DFT results

Formula  Symmetry  Case  Theory  Remark  Result
bare TiN(100)  -  surface Ti atom (bonded to 5 N, and to Cl of the adsorbate; 0.1 Å below the adsorbate-free surface's top heavy atom; one of 2 alike) beside intact adsorbed SiH2Cl2, coverage 0.86 per nm²  r2SCAN on r2SCAN+rVV10 geometries  at best metastable, as a reacted form is lower  Bader charge of Ti (ground state) 1.81 e; Bader charge of Ti (with the core hole, counting its charge) 1.43 e
bare C54-TiSi2(001)  -  surface Ti atom (bonded to 6 Si, and to 2 O of the adsorbate; 0.1 Å above the adsorbate-free surface's top heavy atom) beside intact adsorbed RuO4, coverage 0.64 per nm²  r2SCAN on r2SCAN+rVV10 geometries  the thin slab distorts; the surface is metastable, as it has a lower form; partly dissociated, with a bond stretched by over 18%; at best metastable, as a reacted form is lower; a bond of the surface opens  Bader charge of Ti (ground state) 1.51 e; Bader charge of Ti (with the core hole, counting its charge) 1.11 e
anatase (titanium dioxide)  -  vacancy–F defect pair (V$_{Ti}$–F$_{O}$), charge -3, atom: Ti with 5 O at 1.81 to 2.15 Å and 1 F at 1.97 Å, 2.0 Å from the defect  DFT (r2SCAN)  -  Bader charge of Ti (ground state) 2.31 e; change in the Bader charge of Ti (from the perfect crystal) -0.02 e
bare Ru(0001) slab  -  Ti atom (in C4H12N2Ti; bonded to 2 N, and to 4 Ru of the surface) of the adsorbed product of the step Ti(NMe2)3* → Ti(NMe2)2* + NMe2* (earlier: Ti(NMe2)4 dissociates at its bond to NMe2), adsorbed at an areal density of 0.99/nm²  r2SCAN on r2SCAN+rVV10 geometries  the product may have lower forms  Bader charge of Ti (ground state) 1.58 e; Bader charge of Ti (with the core hole, counting its charge) 1.21 e; adsorbate's gain of Bader electrons with the core hole (which overstates the charge transfer) 1.22
MoN  Pnma  Ti migration by the interstitial mechanism, axes b < c < a  DFT (r2SCAN)  -  Bader charge of Ti (at the transition state) 1.42 e; magnetic moment of Ti (at the transition state) 0.0 μB; relaxation volume (at the transition state) 21.1 Å³; shortest Ti-N distance (at the transition state) 1.93 Å; shortest Ti-Mo distance (at the transition state) 2.36 Å
amorphous HfO$_{2}$ sandwiched between TiN(001) electrodes with 5.2 additional O atoms/nm²  -  Ti atom (bonded to 5 N at 2.05 to 2.13 Å; 2.2 Å from the defect's centre; 2.0 Å into the electrode from the electrode's outer plane) at an N vacancy (4.3 Å into the electrode from the electrode's outer plane) in a stack  DFT (r2SCAN)  one small model of the interface; the stack has a lower, rebuilt form; includes a wider rearrangement of the stack  Bader charge of Ti (ground state) 1.66 e
cobalt disilicide (CoSi$_{2}$)  No. 225  Ti at an interstitial site  DFT (r2SCAN)  -  Bader charge of Ti 1.29 e; magnetic moment of Ti 0.0 μB; relaxation volume 12.2 Å³; shortest Ti-Si distance 2.48 Å; shortest Ti-Co distance 2.61 Å
one Ti atom on a free-standing h-BN sheet, one layer thick, with a 21.8° grain boundary built from 5-7 dislocation cores with B-B bonds  -  adsorption minimum, atom coming from beneath the sheet  r2SCAN+rVV10  -  Bader charge of Ti 0.60 e; Hirshfeld moment of Ti 2.92 μB; net spin moment 4 μB; shortest Ti-N distance 2.41 Å; shortest Ti-B distance 2.47 Å
tetragonal SrTiO3  I4/mcm  vacancy of O next to a vacancy of Ti, charge -2, on the O site with 2 Ti at 1.96 Å and 4 Sr at 2.67 to 2.85 Å, atom: Ti with 5 O at 1.78 to 1.95 Å, 2.1 Å from the defect  DFT (r2SCAN)  -  Bader charge of Ti (ground state) 2.18 e; change in the Bader charge of Ti (from the perfect crystal) -0.11 e
lone titanium atom on a free-standing one-layer 1H-MoS$_{2}$ membrane with a small pore of two neighbouring missing S columns  -  at its landing site  r2SCAN+rVV10  -  Bader charge of Ti 1.19 e; Hirshfeld moment of Ti 0.00 μB; net spin moment 0 μB; shortest Ti-S distance 2.48 Å; shortest Ti-Mo distance 2.51 Å
one Ti atom on a free-standing 1H-WSe$_{2}$ sheet with a WSe3 vacancy complex cut from the top side, three Se neighbours of the missing W being absent  -  adsorption minimum, atom coming from beneath the sheet  r2SCAN+rVV10  -  Bader charge of Ti 1.39 e; Hirshfeld moment of Ti 0.37 μB; net spin moment 2 μB; shortest Ti-Se distance 2.44 Å; shortest Ti-W distance 3.08 Å